r2SCAN+rVV10 gives a-Al0.57Hf0.43OxNy (N/(N+O) = 0.23) (remark: a learned potential made the glass) a density of 6.383 g cm⁻³, a Young's modulus (Y) of 149 GPa, a mean cationic coordination number ⟨CN⟩ of 5.02, an average bond distance of 1.972 Å and a ΔE_form of -2.93 eV atom⁻¹. r2SCAN with HSE06's shift gives a-As32Ge24Te44 (remark: a learned potential made the glass; this method failed a lab check: Tauc gap, between like materials) a calculated Tauc gap of 0.642 eV. r²SCAN predicts that a-Te0.5Ge0.3Sb0.2 (remark: a learned potential made the glass) has a static relative permittivity of 40.2. r2SCAN with HSE06's shift gives a-Ge15Se50Te35 (remark: a learned potential made the glass; this method failed a lab check: Tauc gap, between like materials) a calculated Tauc gap of 1.06 eV. r2SCAN+rVV10 predicts that a-Sb15Si19Te66 (remark: a learned potential made the glass) has a density of 5.038 g cm⁻³, a Young's modulus (Y) of 18.7 GPa, a mean coordination of 2.60, an average bond distance of 2.677 Å and a ΔE_form of 0.0135 eV atom⁻¹. r2SCAN+rVV10 predicts that a-Zr0.5Al0.27Si0.17Hf0.06O1.865 (remark: a learned potential made the glass) has a density of 4.661 g cm⁻³, a Young's modulus (Y) of 120 GPa, a mean cationic coordination number ⟨CN⟩ of 5.50, an average bond distance of 1.988 Å and a ΔE_form of -3.41 eV atom⁻¹. r²SCAN predicts that a-Zn0.56Ga0.37W0.07O1.325 (remark: a learned potential made the glass) has a static relative permittivity of 13.9. r2SCAN with HSE06's shift predicts that a-Ta0.57Ti0.23Zr0.2O2.285 (remark: a learned potential made the glass) has a calculated Tauc gap of 4.37 eV and an index of refraction (n) for 633 nm light of 2.211.